First-principles data

formula; symmetry; case; functional; remark; isotropic hyperfine coupling constant of ¹⁷⁷Hf [MHz]; ¹⁷⁷Hf anisotropic hyperfine parameter b (A∥ = a + 2b) [MHz]
ferroelectric orthorhombic hafnium(IV) oxide; -; vacant oxygen site, charge +1, spin 1/2, on the O site with 3 Hf at a mean 2.10 Å, about C1 symmetry, nucleus: Hf with 6 O at 2.10 to 2.20 Å, with the most spin; HSE06; "hardly checked against measurements for such a metal; the electron may be partly the host's own; the orbital term is left out, and may be large; the isotropic part lacks core polarization"; 195; 13.6
HfSiO4; I41/amd; Al on Si's site, charge +1, spin 1, about C2 symmetry, nucleus: Hf with 8 O at 2.05 to 2.29 Å, 2.19 Å from the atom with the most spin, mean of 2 alike; DD-PBE0 on HSE06 geometries; "a lower, rearranged state exists; the isotropic part lacks core polarization"; -7.17; -0.39
α-quartz silicon(IV) oxide; -; vacancy–hafnium complex (Va_O–Hf_Si), charge -1, spin 1/2, about C1 symmetry, nucleus: Hf with 3 O at 1.96 to 1.97 Å and 1 Si at 2.62 Å, part of the defect and with the most spin; r2SCAN on HSE06 geometries; "hardly checked against measurements for such a metal; a lower, rearranged state exists; the orbital term is left out, and may be large; the isotropic part lacks core polarization"; 52.0; 18.1
ordered Hf₀.₅Zr₀.₅O₂; Pc; lanthanum substituting for hafnium, polar orthorhombic phase, Hf and Zr in alternate (001) planes, charge +1, spin 1, about C1 symmetry, nucleus: Hf with 7 O at 2.02 to 2.25 Å, 7.2 Å from the atom with the most spin; PBEsol on HSE06 geometries; "a lower, rearranged state exists; the defect's images may have set the spin's place; the isotropic part lacks core polarization"; -8.59; -0.36